At the r2SCAN+rVV10 level, a single Co adatom on Pb-substituted Cu(111) (Pb in 1/4 of the top layer) (remark: not checked against measurements; the added element's arrangement is assumed) shows a surface migration energy by the hopping mechanism, easiest direction of 0.590 eV and an energy barrier for the exchange mechanism with a surface atom of 1.050 eV. According to HSE06//r2SCAN+rVV10, Y_1 on clean MgO(100) (remark: the same calculation in r2SCAN+rVV10 missed its lab check on barriers) has a surface migration energy by the hopping mechanism, easiest direction of 0.753 eV. At the PBEsol level, a single W adatom on Bi-substituted Ta(110) (Bi in 1/4 of the top layer) (remark: not checked against measurements; the adatom is metastable, as it's lower once it enters or rearranges the surface; it may sink or react before it hops; probably depends on the cell's size; the added element's arrangement is assumed) shows a surface migration energy by the hopping mechanism, easiest direction of 1.115 eV and an energy barrier for the exchange mechanism with a surface atom of 0.319 eV. According to RPBE, a lone Ti ad-atom on Ru(101̄0) (remark: the same calculation in r2SCAN+rVV10 missed its lab check on barriers; the program warned about an electronic state; the slab's magnetism may be an artefact) has a surface migration energy by the hopping mechanism, easiest direction of 0.097 eV and an activation energy for adatom hopping in the second easiest direction of 0.863 eV. At the PBEsol level, a single Mo adatom on 3% biaxially tensile-strained Pt(111) (remark: not checked against measurements) shows a surface migration energy by the hopping mechanism, easiest direction of 0.667 eV. At the rev-vdW-DF2 level, a single Pd adatom on monolayer 1T-PtS2 (remark: the same calculation in r2SCAN+rVV10 missed its lab check on barriers) shows a surface migration energy by the hopping mechanism, easiest direction of 0.066 eV. According to r2SCAN+rVV10, a lone Os ad-atom on Au(100) (remark: this method missed its lab check on barriers; the adatom is metastable, as it's lower once it enters or rearranges the surface) has a surface migration energy by the hopping mechanism, easiest direction of 1.438 eV and an energy barrier for the exchange mechanism with a surface atom of 0.135 eV. At the PBEsol level, a lone Ge adatom on the H-terminated 4H-SiC(0001) surface, one H per top-layer Si (remark: the same calculation in r2SCAN+rVV10 missed its lab check on barriers; the adatom is metastable, as it's lower once it enters or rearranges the surface; it may sink or react before it hops; it has partly or wholly broken a bond of the surface) shows a surface migration energy by the hopping mechanism, easiest direction of 0.940 eV. At the PBEsol level, one zinc atom adsorbed on a 1T-phase PtSe₂ monolayer (remark: the same calculation in r2SCAN+rVV10 missed its lab check on barriers) shows a surface migration energy by the hopping mechanism, easiest direction of 0.142 eV. According to r2SCAN+rVV10, one N atom adsorbed on the bare (0001) surface of α-Al₂O₃ (remark: this method missed its lab check on barriers; the search for paths was incomplete; assumes that the spin changes freely along the path) has a surface migration energy by the hopping mechanism, easiest direction of 0.878 eV. At the PBEsol level, a lone Ti ad-atom on Rh(111) (remark: the same calculation in r2SCAN+rVV10 missed its lab check on barriers) shows a surface migration energy by the hopping mechanism, easiest direction of 0.313 eV. According to r2SCAN+rVV10, a single adatom of Ir on a one-layer-thick MoTe₂ sheet (remark: this method missed its lab check on barriers) has a surface migration energy by the hopping mechanism, easiest direction of 1.160 eV. According to r2SCAN+rVV10, a lone P ad-atom on Al(110) (remark: this method missed its lab check on barriers) has a surface migration energy by the hopping mechanism, easiest direction of 0.672 eV. According to RPBE, a single Sb adatom on Hf(0001) (remark: the same calculation in r2SCAN+rVV10 missed its lab check on barriers; the slab's magnetism may be an artefact) has a surface migration energy by the hopping mechanism, easiest direction of 0.124 eV. At the r2SCAN+rVV10 level, a lone P ad-atom on Pd(111) (remark: this method missed its lab check on barriers; the slab's magnetism may be an artefact) shows a surface migration energy by the hopping mechanism, easiest direction of 0.291 eV. According to rev-vdW-DF2, a single Cr adatom on graphene (remark: the same calculation in r2SCAN+rVV10 missed its lab check on barriers) has a surface migration energy by the hopping mechanism, easiest direction of 0.006 eV. According to HSE06//r2SCAN+rVV10, Pd/wurtzite ZnO(101̄0) (single adatom, bare surface) (remark: the same calculation in r2SCAN+rVV10 missed its lab check on barriers) has a surface migration energy by the hopping mechanism, easiest direction of 0.412 eV and an activation energy for adatom hopping in the second easiest direction of 0.553 eV. According to RPBE, a single Na adatom on bare TaC(100) (remark: the same calculation in r2SCAN+rVV10 missed its lab check on barriers; the program warned about an electronic state) has a surface migration energy by the hopping mechanism, easiest direction of 0.083 eV. According to RPBE, a lone Mn ad-atom on Mo(211) (remark: the same calculation in r2SCAN+rVV10 missed its lab check on barriers) has a surface migration energy by the hopping mechanism, easiest direction of 0.327 eV and an energy barrier for the exchange mechanism with a surface atom of 1.444 eV. At the r2SCAN+rVV10 level, a single Cr adatom on bare β-Mo2N(001) (remark: this method missed its lab check on barriers; the slab's magnetism may be an artefact) shows a surface migration energy by the hopping mechanism, easiest direction of 0.440 eV. According to r2SCAN+rVV10, one tin atom adsorbed on a 1T-phase SnS₂ monolayer (remark: this method missed its lab check on barriers; may depend on the cell and k-mesh) has a surface migration energy by the hopping mechanism, easiest direction of 0.277 eV. At the r2SCAN+rVV10 level, a lone Re ad-atom on Zn(0001) (remark: this method missed its lab check on barriers; functionals disagree on its spin) shows a surface migration energy by the hopping mechanism, easiest direction of 0.861 eV. According to HSE06//r2SCAN+rVV10, Ta_1 on clean InP(110) (remark: the same calculation in r2SCAN+rVV10 missed its lab check on barriers; the adatom is metastable, as it's lower once it enters or rearranges the surface; it may sink or react before it hops; it lies within the top layers, so is no ordinary adatom) has a surface migration energy by the hopping mechanism, easiest direction of 1.665 eV. According to HSE06//r2SCAN+rVV10, a single adatom of Ir on a one-layer-thick WS₂ sheet (remark: the same calculation in r2SCAN+rVV10 missed its lab check on barriers) has a surface migration energy by the hopping mechanism, easiest direction of 0.934 eV.